DFT results

- hexagonal BABF (space group P-62c), gap: HSE06: the Bethe-Salpeter equation (on r2SCAN's bands, from HSE06's gap) first bright exciton energy (based on the HSE06 gap) 7.51 eV